Computed values

Formula	Symmetry	Case	Functional	Remark	Result
VAg2	P6/mmm	-	HSE	not the ground state; doubtful	near-Fermi-level density of states (DOS, window half-width ≈ 0.2 eV) 0.288 states/eV per atom; average Fermi velocity 4.578 10⁵ m/s
V4Mo	R-3m	at 12 GPa	rev-vdW-DF2	-	near-Fermi-level density of states (DOS, window half-width ≈ 0.2 eV) 1.284 states/eV per atom
CGe<sub>2</sub>Sn<sub>3</sub>	I-4m2, no. 119	-	r²SCAN	-	near-Fermi-level density of states (DOS, window half-width ≈ 0.2 eV) 0.102 states/eV per atom
As<sub>3</sub>Y<sub>2</sub>Zr	I4/mmm, no. 139	-	BEEF-vdW	-	near-Fermi-level density of states (DOS, window half-width ≈ 0.2 eV) 0.308 states/eV per atom
ZrRhPdAu	Pmmm	+1.6% uniaxial strain along [010]	GGA-PBEsol	-	near-Fermi-level density of states (DOS, window half-width ≈ 0.2 eV) 0.201 states/eV per atom; average Fermi velocity 3.598 10⁵ m/s; E<sub>strain</sub> 2.459 meV atom⁻¹; tension-positive uniaxial stress 3.100 GPa
HfNb2MoC4	P2/m	-	r²SCAN	-	near-Fermi-level density of states (DOS, window half-width ≈ 0.2 eV) 0.326 states/eV per atom
CuIn<sub>4</sub>Ir	P4/mmm, no. 123	-	BLYP	-	near-Fermi-level density of states (DOS, window half-width ≈ 0.2 eV) 0.527 states/eV per atom
Al<sub>3</sub>CoSc<sub>3</sub>Sn<sub>2</sub>	P-62m, no. 189	constrained to the Sc<sub>3</sub>CoAl<sub>3</sub>Ge<sub>2</sub> lattice	optB88-vdW	-	near-Fermi-level density of states (DOS, window half-width ≈ 0.2 eV) 0.309 states/eV per atom